Computed values

r2SCAN+rVV10 predicts that CaTiO₃ perovskite (1 W_Ti + 1 Ca vacancy per 8 f.u.) (lowest arrangement found, stress-free, space group P1) (remark: not checked against measurements) has an effective coordination number of Ti of 5.8, a largest displacement of Ti from its ideal site of 0.15 Å, a mean bond length of W of 1.909 Å, a shortest bond of W of 1.853 Å, an effective coordination number of W of 5.9 and a largest displacement of W from its ideal site of 0.09 Å. r2SCAN+rVV10 predicts that a Ruddlesden-Popper Sr₄Ti₃O₁₀ supercell (2 f.u.) in which Hf replaces 2 of the Ti atoms (lowest arrangement found, stress-free, space group P21/c) (remark: not checked against measurements; the Ruddlesden-Popper cell can't hold tilts that may lower it; its symmetry isn't settled) has an effective coordination number of Ti of 6, a largest displacement of Ti from its ideal site of 0.12 Å, a mean bond length of Hf of 2.054 Å, a shortest bond of Hf of 2.038 Å, an effective coordination number of Hf of 6 and a largest displacement of Hf from its ideal site of 0.00 Å. r2SCAN+rVV10 predicts that Hf₀.₅Zr₀.₅O₂ (Pca2₁) doped with Ti at 12.5% of the cation sublattice ((001) film at -2% biaxial strain, one quasi-random Hf14Zr14Ti4O64 cell) has an effective coordination number of Ti of 6.3, a mean bond length of Ti of 2.017 Å, an effective coordination number of Hf of 6.8, a mean bond length of Hf of 2.113 Å, an effective coordination number of Zr of 6.8 and a mean bond length of Zr of 2.125 Å. r2SCAN+rVV10 gives HfO₂ (Pca2₁) doped with Ti at 6.25% of the cation sublattice (clamped to the polar phase's (001) plane at 0% biaxial strain, in its own lowest orientation, one quasi-random Hf30Ti2O64 cell) an effective coordination number of Ti of 6.0, a mean bond length of Ti of 2.021 Å, an effective coordination number of Hf of 6.8, a mean bond length of Hf of 2.129 Å, an effective coordination number of O of 3.4 and a mean bond length of O of 2.120 Å.